Computed values

When a (10-10) slab of ScZr8 intermetallic (about 7 Å thick ({11-20} on the underlying hexagonal axes), with Ta for the outermost Zr) is calculated with r2SCAN, the work function φ is 4.59 eV.